{"formula": "bare TiN(111) with Ti as the outermost layer", "case": "etch step O3(g) → 3 O (each on 3 Ti) (O3 breaking its O-O bond), 0.93 nm² cell", "xc": "rev-vdW-DF2//r2SCAN+rVV10", "remark": "not checked against measurements; its electronic state is in doubt; r2SCAN+rVV10's magnetism here may be an artefact", "reaction energy from the separated reactants to the product [eV]": -17.00}
{"formula": "single Ni adatom on monolayer h-BN under 3% of biaxial tension", "xc": "rev-vdW-DF2", "remark": "the same calculation in r2SCAN+rVV10 missed its lab check on metal adatoms; the program warned about an electronic state", "adsorption energy relative to the free atom (negative = bound) [eV]": -1.346}
{"formula": "ordered In0.125Al0.875N", "sg": "No. 8", "case": "Pd(In), an ordered alloy", "xc": "r2SCAN with HSE06 band edges", "highest stable charge state [e]": 2}
{"formula": "short-circuited TiN(111)/AlN(0001)/TiN(111) capacitor with a wurtzite film and Ti-terminated electrodes", "case": "8 cation planes thick, rock-salt TiN strained to fit the film, abrupt single-domain model, with 1/3 N removed for each outermost cation at its top interface, polarized toward the top interface", "xc": "r2SCAN+rVV10", "remark": "not checked against measurements; sensitive to spin; sensitive to spin in the reference capacitor", "change in electron barrier height at the top interface relative to the stoichiometric interface [eV]": -0.59}